First-principles data

At the HSE06 (partly with r2SCAN force constants) + T-matrix and Boltzmann transport level, Ge$_{C}$ in 4H-silicon carbide (4H polytype, hexagonal carbon site, q = +2, 2 unpaired spins, without phonon-carrier scattering, defect density 1e20 cm⁻³) (remark: the same calculation in r2SCAN missed its lab check on dopants that give free carriers; the defect's scattering is probably a little low; leaves out scattering by the defect's spin or reorientation; rough, as its electronic state depends on the k-points; the force constants are rough) shows a mean defect scattering rate of 2 THz phonons of 440 ns⁻¹, a mean defect scattering rate of 3 THz phonons of 120 ns⁻¹, a mean defect scattering rate of 4 THz phonons of 220 ns⁻¹, a mean defect scattering rate of 6 THz phonons of 240 ns⁻¹, a mean defect scattering rate of 8 THz phonons of 190 ns⁻¹ and a mean defect scattering rate of 12 THz phonons of 150 ns⁻¹.